Computed values

Calculations on NpY<sub>3</sub>Rb<sub>4</sub>S<sub>8</sub> (#166) with HSE yield a calculated band gap of 1.86 eV.
Calculations on AlNbAu<sub>2</sub> (#123) with r²SCAN yield a reflectance (450 nm) of 57 %, a reflectance (550 nm) of 50 %, a reflectance (633 nm) of 48 % and a reflectance (650 nm) of 47 %.